According to r²SCAN, Cu2CdGeSSe3 (Cm, #8) (at 1 gigapascals) has a maximum first-shell bond length around sulfur of 2.558 Å and a volumetric change of -1.445 %.

At the r²SCAN+D3(BJ) level, HfSn2S5Se (Cm, #8) (-3% [001] uniaxial strain) shows a maximum first-shell bond length around sulfur of 2.616 Å and a ⟨ε⊥⟩ of 0.888 %.

At the r²SCAN level, Hg4Se3S (Amm2, #38) (at 2 gigapascals) shows a maximum first-shell bond length around sulfur of 2.613 Å and a volumetric change of -3.970 %.

According to r²SCAN, Zn5Se3STe (Cm, #8) (under biaxial strain of +2% in the (001) plane) has a maximum first-shell bond length around sulfur of 2.405 Å and a perpendicular strain ε⊥ along the (001) normal of -2.195 %.